diamond cubic Si [Fd-3m], Sb on Si's site next to a vacancy of Si, charge -2, spin 1/2, about D3d symmetry, nucleus: Si with 4 Si at 2.36 to 2.37 Å, 6.06 Å from the atom with the most spin, mean of 6 alike; PBEsol on HSE06 geometries (remark: probably depends on the cell's size; sensitive to the k-mesh); net spin on the atom (in its Voronoi cell) 0.007 electrons
4H-carborundum, nearest-neighbor Hᵢ–Cl_C pair, 4H polytype, charge +1, spin 1/2, on the quasi-cubic site of C, about C1 symmetry, nucleus: Si with 4 C at 1.89 to 1.90 Å and 1 Si at 2.61 Å, 2.61 Å from the atom with the most spin; r2SCAN on HSE06 geometries; net spin on the atom (in its Voronoi cell) 0.068 electrons